AM05 run on Co3MoSi5 in P3m1 (remark: doubtful: it includes the strain energy of another functional's geometry) finished: formation energy = -0.51 eV/atom
LDA run on BiCsS2 in R3m finished: hole mass (harmonic mean over directions) = 1.227 m_e, shear modulus (Hill average) = 23.29 GPa, Young's modulus (Hill average) = 59.75 GPa, elastic constant C11 = 70.92 GPa, elastic constant C12 = 29.82 GPa
HSE12s run on Pd4Os3 in C2/m finished: density of states within about 0.2 eV of the Fermi level = 0.723 states/eV per atom
BEEF-vdW run on Co4NbTa in P63mc, spin-restricted finished: calculated band gap = 0.00 eV